Computed values

Formula, System, Method, Remark, Quadrupole coupling C_Q of ¹⁷O [MHz], Field-gradient asymmetry η
amorphous InGaZnO4 of low density (4.75 g/cm³), "O atom (bonded to 1 In and 2 Ga at 1.79 to 2.08 Å), defect-free, quenched sample 4", DFT (r2SCAN), such values missed their lab check; a learned potential made the glass, 5.54, 0.50